First-principles data

Within GGA-PBE, rhombohedral LaOF [R-3m] is found to have a K_0 of 107 GPa.